Simulation summary

1. HfO6Pb2Ti (P4mm), (110)-plane biaxial strain: -0.8%: MACE-MPA-0 (machine-learned potential) energy relative to the unstrained structure 1.071 meV/atom, average in-plane stress (σxx + σyy)/2 (tensile > 0) -1.572 GPa
2. AsMo (P6_3/mmc): PET-OMat-S (machine-learned potential) cell volume per atom 16.3 Å^3/atom
3. Ga4As3Sb (R3m), -1.6% biaxial strain in the (0001) plane: GFN1-xTB (tight binding) cell volume per atom 24.7 Å^3/atom
4. PbGeF8 (C2/m), on the lattice of SnGeF8: PBE+D3 calculated lowest direct band-gap energy E_dir 2.032 eV